Calculated properties

aqueous [Ru(H2PO4)(OH)3(H2O)2], octahedral, triplet, ligand bound by 1 phosphoryl O, protonated at phosphoryl O ×2; ligand, in any protonation state: phosphate / ωB97M-V/SMD//B3LYP-D4 with no outer waters / bond order (Wiberg) between Ru and the ligand phosphoryl O 0.41 / min. Ru–O(hydroxo) Wiberg bond order (WBO) 0.62 / max Wiberg BO for Ru–hydroxo bonds 0.80 / smallest Wiberg bond order among the Ru–OH2 bonds 0.25 / maximum Ru–OH₂ Wiberg bond index 0.27